DFT results

pristine W(110), reaction phenol → OPh* + H* (by O-H scission), 1.13 nm² supercell by RPBE//r²SCAN+rVV10 (remark: not checked against measurements) -> reaction energy before product desorption, relative to the separated reactants -1.95 eV
B at the coincidence interface of Rh(111) with N-terminated wurtzite AlN(000-1), one solute atom per 0.75 nm², matched at 4:3 surface cells, rotated by 30°, AlN strained by -0.1% and -0.1% by DFT-r2SCAN (remark: this method missed its lab check; an idealized interface, with no sites tried inside the AlN) -> Rice-Wang change in work of separation per solute atom, solute on the Rh fracture surface (negative if embrittling) 0.07 eV, change in work of separation per unit area (solute on the Rh fracture surface) 0.01 J/m2
sulfur occupying ruthenium sites at a Σ7 (321)/[-111] symmetrical tilt boundary in RuAl with the CsCl structure, solute coverage 1.0 atoms/nm² by RPBE (remark: not checked against measurements) -> energy of segregation from the same kind of site in bulk RuAl to the most stable site (negative if bound) -1.40 eV
gaseous GaMeI2, name: diiodo(methyl)gallium by binary-encounter-Bethe (BEB) theory on Hartree-Fock orbitals with an ωB97M-V threshold (remark: not checked against measurements) -> ⟨σ_ion v⟩ for Maxwellian electrons at kT_e = 2 eV 7.5e-16 m³/s, ⟨σ_ion v⟩ for Maxwellian electrons at kT_e = 3 eV 5.5e-15 m³/s, ⟨σ_ion v⟩ for Maxwellian electrons at kT_e = 5 eV 3.1e-14 m³/s, ⟨σ_ion v⟩ for Maxwellian electrons at kT_e = 10 eV 1.4e-13 m³/s